First-principles data

At the r2SCAN level, PtFeGe2 (C2/m) shows an energy of formation of -0.17 eV per atom.
According to r²SCAN+rVV10, BiCs4H (Cmc21) has an energy of formation of -0.44 eV per atom.
At the r²SCAN+rVV10 level, W2TaCuS6 (P63/mcm) shows an energy of formation of -0.90 eV per atom.
According to r²SCAN+rVV10, barium hexafluoronickelate(IV) (BaNiF6) (R-3m) has an energy of formation of -2.82 eV per atom.
According to r²SCAN+U, CsMoCl4 (Cmcm) has an energy of formation of -1.58 eV per atom.
According to r²SCAN+rVV10, TaAg2NaS4 (I-42m) has an energy of formation of -0.79 eV per atom.
According to r²SCAN+rVV10, radium bromide (RaBr2) (P-62m) has an energy of formation of -2.51 eV per atom.
According to r2SCAN, Al6Cu3Ir (P3m1) has an energy of formation of -0.45 eV per atom.
At the r2SCAN level, Ni6TiHf (P63/mmc) shows an energy of formation of -0.46 eV per atom.
According to r2SCAN, Ag3InP2O8 (C2/m) has an energy of formation of -1.67 eV per atom.
According to r2SCAN, Pa2BaO6 (P63/mmc) has an energy of formation of -3.77 eV per atom.
At the r²SCAN+rVV10 level, ZnNiZrMg (F-43m) shows an energy of formation of -0.28 eV per atom.
According to r2SCAN, ZrU3P2N4 (P-3m1) has an energy of formation of -1.61 eV per atom.
According to r2SCAN, Fe9Co4Si3 (P-43m) has an energy of formation of -0.25 eV per atom.
According to PBE, ReNaSiN4 (I-4) has an energy of formation of -0.40 eV per atom.
According to r²SCAN+rVV10, Ca2AgSbSe4 (Cmmm) has an energy of formation of -1.26 eV per atom.